Within HSE06@PBE, Cs2Pb2Br5I (Cmmm) (ε_biax = +0.8% in the (010) plane) is found to have a calculated smallest direct gap of 2.071 eV.